First-principles data

gaseous PtMe3(OH), name: hydroxotrimethylplatinum / ωB97X-D3(BJ) / min. Pt-C distance (centre to ligand) 1.998 Å / longest Pt–C distance from the central atom to a ligand 2.034 Å / r(Pt-O) 1.972 Å / smallest C–Pt–C bond angle 78 ° / widest C–Pt–C angle 93 ° / C-Pt-O bond angle (min.) 94 °